amorphous In-Ga-Zn oxide (In:Ga:Zn = 1:1:2), In atom (bonded to 6 O; 3.06 Å from the defect) at an O vacancy holding two H (charge 0; as two H on metals; the missing O was bonded to 2 In and 2 Zn; nearest metals Zn at 1.8 Å, In at 2.2 Å, In at 2.4 Å, Zn at 3.0 Å and Ga at 3.4 Å)
functional: r2SCAN
remark: not checked against measurements; a learned potential made the glass; with the core hole its sign may differ
initial-state In 1s binding-energy shift (relative to its element's mean in the defect-free film): -0.61 eV
initial-state In 1s binding-energy shift (relative to the same atom without the defect): 0.03 eV

bulk GaAs (F-43m) in which 3.12% of the gallium sites are occupied by magnesium (impurity density 6.9×10²⁰ cm⁻³), periodic array of neutral dopants, at the undoped r2SCAN lattice, no spin-orbit coupling
functional: TASK on r2SCAN geometries
remark: not checked against measurements
energy of the conduction valley at L relative to the band edge (undoped host): 0.337 eV
change on doping in the energy of the conduction valley at L relative to the band edge: 0.009 eV

Si0.5Ge0.5(100)-(2×1), with one H on each dimer atom, after adsorbing 1.6 O per nm², 1.23 nm² cell
functional: r2SCAN+rVV10
remark: a rebuilt layer, which a real surface needn't reach; from a provisional projection; one random arrangement of the alloy
mean ICOHP of the intact back bonds to Ge, Si before the modification (surface Si bonded to 1 O of the added atoms): -5.29 eV
mean ICOHP of the intact back bonds to Ge, Si after the modification (surface Si bonded to 1 O of the added atoms): -5.53 eV

AlH* + * → Al* + H* on Mo(110), with * a surface site
functional: RPBE//rev-vdW-DF2
remark: this method puts whole depositions too far uphill
reaction energy (each species adsorbed separately): -0.37 eV

polar o-phase (Pca21) ZrO2 (111) film with 2 layers of metal ions and vacuum on both sides, polar axis c, with 4 H2O taken up on each face per 46 Å² cell
functional: r2SCAN+rVV10
remark: not checked against measurements; includes the effect of the field from its faces' net charge
excess energy per surface area (mean of both faces, relative to the crystal and free H2O at 0 K): -0.277 J/m²
energy relative to the bulk monoclinic (P21/c) phase and free H2O at 0 K: -163.3 meV per cation

otherwise adsorbate-free GaN(10-10) surface, reaction CH3* + H* → CH4(g) (recombinative desorption) at two bonded surface atoms (Sc-CH3 and N-H), 1.32 nm² cell
functional: r2SCAN+rVV10
remark: not checked against measurements
reaction energy (to the separated products): 0.58 eV

Σ3 (110) twist grain boundary in fcc Rh
functional: r2SCAN + Landauer transport
remark: this method missed its lab check; may not be converged
specific resistance: 0.435 fΩ m²
mean electron reflection probability: 50.3 %
Landauer conductance per area: 1.155 ×10¹⁵ S/m²

amorphous mixed oxide of indium, gallium and zinc in the atomic proportions 4:2:3, O atom (bonded to 2 Ga and 1 Zn; 3.70 Å from the defect) at interstitial H (charge -1; as a hydroxyl; nearest metals Zn at 2.3 Å, Ga at 2.5 Å, Zn at 2.6 Å, In at 2.8 Å and Zn at 2.9 Å)
functional: r2SCAN
remark: not checked against measurements; a learned potential made the glass; it may ionize in a larger cell; metals trap two of the electrons, and in HSE06 such forms are almost never as stable as charge +1; includes a lasting rearrangement of the glass; without the cell's charged background, about 0.2 eV higher per unit of positive charge; with the core hole its sign may differ
initial-state O 1s binding-energy shift (relative to its element's mean in the defect-free film): 0.07 eV
initial-state O 1s binding-energy shift (relative to the same atom without the defect): -0.12 eV

amorphous SiO2 with a surface OH density of 4.1 nm⁻², band of the O-H stretch of OH bonded to Si (2 modes per cell) at the reacting site before the step O-H* + HfCl4 → O-HfCl3* + HCl, 1.5 nm² cell
functional: rev-vdW-DF2
remark: one small patch, and a learned potential made the glass
mean length of the stretching bonds: 0.970 Å

H-covered silicon (001) surface with 2×1 periodicity, apart from the reaction site, containing one subsurface Sb atom just under the reaction site, reaction Cl* + H* → HCl(g) (recombinative desorption) at neighbouring atoms of two dimers in one row (Si-Cl and Si-H), 2.36 nm² cell
functional: r2SCAN+rVV10
zero-point correction to the activation barrier: -0.12 eV

monoclinic HfO2 (P21/c), interstitial Ti, charge +4
functional: r2SCAN
remark: such values missed their lab check
initial-state O 1s binding-energy shift from the perfect crystal (one atom 3.0 Å from the defect's centre, the lower in value of 2 sorts there): 0.81 eV
initial-state O 1s binding-energy shift from the perfect crystal (one atom 3.0 Å from the defect's centre, the higher in value of 2 sorts there): 0.88 eV
initial-state O 1s binding-energy shift from the perfect crystal (one atom 3.3 Å from the defect's centre): 0.79 eV
initial-state O 1s binding-energy shift from the perfect crystal (one atom 3.4 Å from the defect's centre): 0.80 eV
initial-state O 1s binding-energy shift from the perfect crystal (one atom 3.8 Å from the defect's centre): 1.23 eV
initial-state O 1s binding-energy shift from the perfect crystal (one atom 3.9 Å from the defect's centre): 1.21 eV

gaseous Co(MeCp)2, name: bis(methylcyclopentadienyl)cobalt
functional: binary-encounter-Bethe (BEB) theory on Hartree-Fock orbitals with an ωB97M-V threshold
remark: not checked against measurements; its ionization threshold is unsure; Hartree-Fock's electronic state may differ from DFT's
total electron-impact ionization cross section at 50 eV: 26.6 Å²
total electron-impact ionization cross section at 70 eV: 28.6 Å²
total electron-impact ionization cross section at 100 eV: 28.3 Å²
total electron-impact ionization cross section at 200 eV: 23.1 Å²
total electron-impact ionization cross section at 500 eV: 14.0 Å²
total electron-impact ionization cross section at 1000 eV: 8.60 Å²

adsorbate-free W (110) facet, surface W atom (bonded to 10 W, and to 2 C of the adsorbate; 0.2 Å above the adsorbate-free surface's top heavy atom) beside reacted tricarbonyl(2,3-dimethylbutadiene)ruthenium (split into C8H10O2Ru (on W) and CO (on W)), coverage 0.88 per nm²
functional: r2SCAN+rVV10
remark: other products may be lower
shortest bond length W-W: 2.75 Å
longest bond length W-W: 3.23 Å
shortest bond length W-C (to the adsorbate): 2.01 Å
longest bond length W-C (to the adsorbate): 2.21 Å

bare (0001) face of ruthenium, pentakis(dimethylamido)tantalum adsorbed on a full inhibitor layer of aniline (bound by aniline → C6H6N* + ½ H2; 1.9 per nm²), 1.57 nm² cell
functional: r2SCAN+rVV10
remark: not checked against measurements
molecular adsorption energy (negative if bound): -1.14 eV

amorphous mixed oxide of indium, gallium and zinc in the atomic proportions 1:3:6, In atom (neighbours O at 2.05, 2.12, 2.15, 2.25 and 2.27 Å; nearest metal Zn at 3.01 Å; 2.6 Å from the defect) at an O vacancy (charge +1; the missing O was bonded to 3 In and 1 Zn; nearest metals In at 2.3 Å, Zn at 2.5 Å, In at 2.5 Å, In at 2.6 Å and In at 3.0 Å)
functional: LAK on r2SCAN geometries
remark: a learned potential made the glass; it may ionize in a larger cell; this form is never the stable one in HSE06
net s spin on the atom (in its PAW sphere): 0.011 electrons
net p spin on the atom (in its PAW sphere): 0.002 electrons
net d spin on the atom (in its PAW sphere): 0.002 electrons

surface step TaBr5* + H* ⟶ TaBr4* + HBr* on Al3Ta(110) terminated by Al
functional: harmonic transition-state theory on rev-vdW-DF2
remark: this method missed its lab check on barriers; close to its periodic image, so may depend on the cell's size; probably too high; only an estimate, as no saddle converged
log10 of the forward rate constant in s⁻¹ (200 °C, per site at unit coverages): 10.8
log10 of the forward rate constant in s⁻¹ (300 °C, per site at unit coverages): 11.5
log10 of the forward rate constant in s⁻¹ (400 °C, per site at unit coverages): 12.0
log10 of the backward rate constant in s⁻¹ (300 °C, per site at unit coverages): 11.7